Relaxed structures from a DFT study of F on O's site next to a vacancy of O in Sc2O3 (Ia-3)

They can include metastable forms, forms that only their symmetry keeps from distorting, and reference structures, such as a clean host or a free molecule. Many lattices were held, and may come from another functional. Learned potentials proposed many of the starting structures, and made any amorphous part.

A supercell with the defect (1 F, 94 O and 64 Sc atoms, charge -3), relaxed in r2SCAN:
159
Lattice="9.8337 0 -9.8337 -9.8337 -9.8337 0 -9.8337 0 -9.8337" pbc="T T T"
Sc -9.829 -9.827 -19.662
O -1.386 -1.273 -18.73
O -3.867 -3.501 -18.352
O -6.204 -5.968 -18.24
Sc -11.936 -9.829 -17.202
Sc -2.778 -4.923 -17.199
Sc -9.803 -7.341 -16.864
Sc -5.068 -2.551 -16.936
O -8.541 -8.903 -16.154
O -3.609 -0.912 -16.145
O -5.856 -8.449 -16.033
O -3.967 -6.33 -16.016
O -6.222 -4.074 -16.009
O -0.925 -1.392 -16.037
O -11.21 -8.532 -15.685
O -8.444 -6.215 -15.676
O -3.539 -3.639 -15.675
Sc -9.833 -9.827 -14.753
Sc -7.378 -7.702 -14.77
Sc -2.423 -7.039 -14.781
Sc -2.507 -2.1 -14.789
Sc -4.898 -4.922 -14.721
Sc -7.363 -2.823 -14.739
O -3.516 -8.557 -13.832
O -13.356 -8.536 -13.809
O -6.303 -6.229 -13.788
O -1.4 -3.635 -13.836
O 1.389 -1.304 -13.765
O -8.887 -8.44 -13.495
O -10.78 -6.307 -13.472
O -0.926 -6.316 -13.466
O -3.98 -1.391 -13.46
O 1.266 -3.993 -13.383
O -5.847 -3.544 -13.41
O -1.293 -0.942 -13.367
O -6.189 -8.914 -13.343
O -3.604 -5.88 -13.337
O -8.552 -4.003 -13.344
Sc -0.052 -2.516 -12.711
Sc -4.907 -7.364 -12.625
Sc -12.629 -9.815 -12.289
Sc -7.668 -9.821 -12.317
Sc -7.023 -4.953 -12.256
Sc -11.968 -4.905 -12.285
Sc -2.116 -4.923 -12.3
Sc 7.03 -0.004 -12.303
Sc -9.842 -7.376 -11.964
Sc 4.915 -2.475 -11.958
Sc 0 -7.382 -11.94
Sc -4.915 -2.46 -11.937
O -11.116 -8.86 -11.219
O -1.278 -8.903 -11.228
O -8.56 -5.877 -11.211
O 1.265 -5.875 -11.243
O -3.624 -3.971 -11.222
O 3.582 -1.041 -11.191
O -6.205 -0.942 -11.23
O -13.838 -8.438 -11.124
O -3.933 -8.431 -11.146
O -5.824 -6.298 -11.126
O -10.8 -3.503 -11.138
O -0.942 -3.497 -11.149
O -8.9 -1.401 -11.111
F 0.838 -1.362 -11.132
O -8.406 -8.574 -10.884
O -11.246 -6.18 -10.787
O -1.423 -6.205 -10.797
O -6.316 -3.625 -10.753
O -3.52 -1.277 -10.773
O 6.331 -1.284 -10.808
Sc -9.838 -4.884 -9.851
Sc -14.756 -9.832 -9.835
Sc -4.881 -9.828 -9.844
Sc -12.324 -7.696 -9.841
Sc -2.448 -7.726 -9.837
Sc 2.464 -7.026 -9.832
Sc -4.946 -4.935 -9.839
Sc -0.018 -4.929 -9.845
Sc -12.299 -2.799 -9.83
Sc -2.455 -2.783 -9.828
Sc -7.374 -2.095 -9.832
Sc -7.504 -7.105 -9.686
Sc 4.826 -4.816 -9.71
Sc -9.706 -9.641 -9.638
Sc 2.664 -2.269 -9.632
O -6.146 -8.475 -9.01
O 1.253 -3.624 -8.986
O -16.158 -8.576 -8.905
O -13.354 -6.203 -8.855
O -3.519 -6.194 -8.902
O -8.431 -3.583 -8.903
O -1.382 -1.26 -8.877
O -0.911 -8.422 -8.551
O 0.942 -6.294 -8.564
O -10.897 -8.386 -8.524
O -8.986 -6.153 -8.52
O -1.333 -3.984 -8.461
O -3.992 -3.51 -8.545
O -5.856 -1.4 -8.539
O 4.061 -1.223 -8.507
O 1.327 -1.047 -8.453
O -13.496 -8.923 -8.445
O -3.573 -8.877 -8.449
O -6.226 -5.845 -8.417
O -11.094 -3.955 -8.441
O -8.542 -0.923 -8.436
Sc -0.013 -2.456 -7.751
Sc -14.735 -7.383 -7.715
Sc -4.899 -7.369 -7.748
Sc -9.833 -2.451 -7.732
Sc -7.106 -9.656 -7.526
Sc 2.201 -4.777 -7.504
Sc -16.854 -9.831 -7.376
Sc -7.744 -4.901 -7.38
Sc -2.82 -4.908 -7.382
Sc -2.129 0 -7.372
Sc -9.677 -7.497 -7.106
Sc -4.926 -2.464 -7.02
O -11.115 -5.853 -6.306
O -1.288 -5.846 -6.326
O -6.211 -3.969 -6.303
O -3.645 -0.945 -6.318
O -8.521 -8.994 -6.163
O -5.859 -8.424 -6.237
O -3.967 -6.305 -6.207
O -8.897 -3.519 -6.206
O 0.948 -3.509 -6.226
O -0.96 -1.407 -6.194
O -11.209 -8.57 -5.852
O -8.408 -6.231 -5.862
O -3.531 -3.628 -5.856
O -6.327 -1.289 -5.844
O 3.521 -1.331 -5.821
Sc -9.837 -4.967 -4.961
Sc 4.891 -0.039 -4.975
Sc -14.742 -9.833 -4.92
Sc -7.365 -7.76 -4.908
Sc -2.458 -7.021 -4.917
Sc -4.929 -4.929 -4.918
Sc 0.029 -4.917 -4.947
Sc -7.377 -2.82 -4.906
Sc -2.458 -2.116 -4.92
Sc -0.008 -0.019 -4.894
O -6.285 -6.226 -4.001
O -1.398 -3.635 -3.989
O 1.386 -1.31 -3.94
O -3.985 -1.395 -3.651
O -8.903 -8.451 -3.591
O -5.865 -3.536 -3.631
O -6.205 -8.902 -3.52
O -3.633 -5.845 -3.525
O -1.299 -0.966 -3.503
Sc -4.927 -7.365 -2.805
Sc 0 -2.475 -2.811
Sc -7.059 -4.947 -2.476
Sc 2.104 -0.008 -2.457
O -3.676 -3.969 -1.376
O -5.885 -6.263 -1.283
O -8.434 -8.554 -0.931
